Calculations on Li₅PaO₅ (C2/m, #12) with r²SCAN yield a volume of 11.5 Å³ per atom.
With r²SCAN, we obtain for Li₃Ag₄Zn₂ (P3̄m1, #164) a volume of 15.4 Å³ per atom.
Calculations on Cd₃Tl₂Sb₃ (C2/m, #12) with r2SCAN+rVV10 yield a volume of 29.2 Å³ per atom.
With r2SCAN+rVV10, we obtain for Tl₄SeCl₂ (I4̄2d, #122) a volume of 30.1 Å³ per atom.
Calculations on Y₅Cr₂C₇ (Cmmm, #65) with r²SCAN yield a volume of 14.1 Å³ per atom.
With r²SCAN, we obtain for Ir2WAl (P4/mmm) a volume of 14.1 Å³ per atom.
Calculations on CaBiCrO₅ (P2₁/c, #14) with r2SCAN+U yield a volume of 15.9 Å³ per atom.
Calculations on CaIr₂Al₉ (I4₁/amd, #141) with r²SCAN yield a volume of 16.5 Å³ per atom.